Task: estimate the PET-OMat-S (machine-learned potential) result for the Pt-Cu-Al compound Pt$_2$CuAl (#139).
Answer: elastic constant C44 85.54 GPa, Poisson's ratio (Hill average) 0.333, longitudinal speed of sound in a polycrystal 4.518 km/s, transverse speed of sound in a polycrystal 2.259 km/s and elastic Debye temperature 312.4 K

Task: estimate the BLYP+D3(BJ) result for potassium azide (#166).
Answer: elastic constant C44 -4.87 GPa

Q: What does DFT-PBEsol give for Na2LiSb (F-43m)?
A: The elastic constant C44 is 21.69 GPa, the Poisson's ratio (Hill average) is 0.271, the longitudinal speed of sound in a polycrystal is 3.758 km/s, the transverse speed of sound in a polycrystal is 2.106 km/s and the elastic Debye temperature is 246.8 K.

Q: What does PET-OMat-S (machine-learned potential) give for ordered InP$_{0.75}$As$_{0.25}$ (#156)?
A: The elastic constant C44 is 25.13 GPa, the Poisson's ratio (Hill average) is 0.272, the Vickers hardness (empirical estimate) is 4.423 GPa, the longitudinal speed of sound in a polycrystal is 4.420 km/s, the transverse speed of sound in a polycrystal is 2.475 km/s and the elastic Debye temperature is 272.6 K.